At the DFT (PBEsol) level, the (001) surface of Mg2C3 [Pnnm] (9.3 Å film) shows a γ<sub>surf</sub> of 1.10 J/m².

According to SCAN, Ag substituting for Ta (3-fold site) in TaN [P-62m] (16.7% Ag) has a density of states within about 0.4 eV of the Fermi energy of 0.307 states/eV per atom.

According to HISS, Ga<sub>4</sub>Se<sub>3</sub>S [Cm] has a calculated VBM–CBM gap of 2.23 eV.

According to WC, As<sub>Si</sub> (site 3 of 3) in Ti<sub>13</sub>Si<sub>3</sub> [Pmm2] (1/6 substitution) has a density of states within about 0.4 eV of the Fermi energy of 1.164 states/eV per atom.

At the HSEsol level, the In<sub>5</sub>NP<sub>2</sub>Sb<sub>2</sub> (11-20) surface [R3m] (4.2-Å-thick slab) shows a calculated VBM–CBM gap of 2.12 eV.

At the DFT (PBEsol) level, V<sub>Os</sub><sup>0</sup> in ThOsSi<sub>3</sub> [I4mm] (25-atom supercell, elemental reference states) shows a ΔE<sub>f</sub> of 2.68 eV.

According to DD-r²SCANH, NiHgF<sub>6</sub> [R-3] has a calculated max. energy gap near E<sub>F</sub> of 3.456 eV and a calculated occupied-unoccupied gap of 3.456 eV.

According to BEEF-vdW, Au substituting for Zn in Cu3Zn [P63/mmc] (1 in 6) has a density of states within about 0.4 eV of the Fermi energy of 0.262 states/eV per atom.

At the HSE06 hybrid DFT level, Mn<sub>Zn</sub> (12-fold site) in Ti<sub>3</sub>Zn<sub>3</sub>N [Fd-3m] (1/12 substitution) shows a density of states within about 0.4 eV of the Fermi energy of 0.365 states/eV per atom, a spin polarization near E<sub>F</sub> of 0.81 %, a net spin magnetisation per cell of 4.021 μ_B and a largest local magnetic moment (spin contribution) of 3.987 μ_B.

At the r2SCAN meta-GGA level, the (100) surface of Mg2Cd3Se2Te3 [Imm2] (4.5 Å film) shows a γ<sub>surf</sub> of 0.29 J/m².

At the DFT (PBEsol) level, Ta<sub>2</sub>Mn<sub>3</sub>Au [P6<sub>3</sub>/mmc] shows a volume of 13.7 Å³ per atom.

When CdO (Fm-3m) is measured, the smallest direct gap is 2.26 eV (polycrystal, optical, degenerate n-type, annealed at 900 C, Burstein shifted, photocurrent spectroscopy). At the HSE06 hybrid DFT level, the CdO (0001) surface [P6<sub>3</sub>/m] (7.4-Å-thick slab) shows a calculated minimum vertical band gap of 2.389 eV.

According to r²SCAN+SOC, Sn<sub>Pd</sub><sup>0</sup> in PdCuSn<sub>4</sub> [Fmmm] (cell size N<sub>atoms</sub> = 24) (remark: doubtful) has a density of states within about 0.4 eV of the Fermi energy of 0.396 states/eV per atom.

At the DFT-LDA level, the (10-11) surface of PbMn2Cl6 [P-31m] (12.4 Å film) shows a net spin moment of 1.11 μB per atom.

According to r2SCAN meta-GGA, the PdCuAl<sub>2</sub> (110) surface [Fm-3m] (8.5-Å-thick slab) has a γ<sub>surf</sub> of 1.26 J/m².

According to HSE06 hybrid DFT, Ti<sub>6</sub>VCrMn<sub>8</sub> [I4/mmm] has a calculated VBM–CBM gap of 0.00 eV.

At the DFT (PBEsol) level, the Bi<sub>2</sub>Se<sub>2</sub>Te (010) surface [Immm] (8.7-Å-thick slab) shows a γ<sub>surf</sub> of 0.25 J/m².

According to r2SCAN meta-GGA, P<sub>S</sub> (6-fold site) in BaScCuS<sub>3</sub> [Cmcm] (1/18 substitution) has a lattice constant a of 3.890 Å, a b-axis lattice constant of 13.49 Å, a lattice parameter c of 9.824 Å, a ⟨d<sub>NN</sub>⟩ at the dopant site of 2.254 Å and a per-atom volume change ΔV/V<sub>0</sub> of 0.272 %.

According to HISS, a nanosheet of Ag<sub>2</sub>WSe<sub>4</sub> [I-42m] (1 ML) has a calculated minimum vertical band gap of 2.280 eV and a hole conductivity effective mass (directional harmonic mean) of 0.429 mₑ.

At the HSE06 hybrid DFT level, CaInAs [P4/nmm] shows a density of states within about 0.2 eV of the Fermi energy of 0.233 states/eV per atom.

According to HSE06 hybrid DFT, Pt substituting for Ni in CaNi2O5 [Pmmn] (1 in 8) has a substitution energy E<sub>sub</sub> of 2.52 eV.

According to HSE06 hybrid DFT, the RhGa<sub>3</sub> (100) surface [P4<sub>2</sub>/mnm] (6.5-Å-thick slab) has a density of states within about 0.2 eV of the Fermi energy of 0.370 states/eV per atom.

At the DFT (PBEsol) level, YZrSb [I4/mmm] shows a density of states within about 0.4 eV of the Fermi energy of 0.900 states/eV per atom.

At the SCAN level, Ga<sub>3</sub>Al<sub>3</sub>P<sub>2</sub>As<sub>4</sub> [Pm] (remark: doubtful: it includes the strain energy of another functional's geometry) shows a ΔE<sub>f</sub> of -0.52 eV per atom.

According to DFT (PBEsol), Ta<sub>Ti</sub> in Ti<sub>2</sub>Rh [I4/mmm] (1/18 substitution) has a density of states within about 0.4 eV of the Fermi energy of 0.614 states/eV per atom.

At the PET-MAD-S 1.6 (machine-learned potential) level, Bi<sub>Te</sub> in stannite Cu<sub>2</sub>ZnSiTe<sub>4</sub> (1/16 substitution) shows a substitution energy E<sub>sub</sub> of 1.27 eV.

According to HSE06 hybrid DFT, O<sub>N</sub> in Ga<sub>4</sub>NAs<sub>2</sub>Sb [I-42m] (1/4 substitution) has a calculated max. energy gap near E<sub>F</sub> of 0.634 eV and a calculated occupied-unoccupied gap of 0.000 eV.

According to optB88-vdW, the K<sub>5</sub>HBr<sub>4</sub> (001) surface [I4/mmm] (16.0-Å-thick slab) (remark: doubtful: it includes the strain energy of another functional's geometry) has a γ<sub>surf</sub> of 0.25 J/m².

At the HLE17 level, CaB<sub>2</sub>C<sub>2</sub> [I4/mcm] shows a conduction-band effective mass of 0.72 mₑ.

At the DFT (PBEsol) level, Li2RuSnO6 [Pnn2] shows a polycrystalline longitudinal elastic wave velocity v<sub>l</sub> of 5.588 km/s, a v<sub>t</sub> (polycrystal) of 3.006 km/s and a Debye temperature Θ<sub>D</sub> from the average sound velocity of 452.6 K.

At the r²SCAN+D3(BJ)-ATM level, the (100) surface of In6P5As [C2] (6.3 Å film) shows an E<sub>vac</sub> − E<sub>CBM</sub> of 4.49 eV.

At the HSE06 hybrid DFT level, the FeCo<sub>5</sub> (101) surface [P4/mmm] (14.3-Å-thick slab) (remark: doubtful: the run may have ended in a false, metastable or unconverged electronic or spin state) shows a work function of 4.21 eV.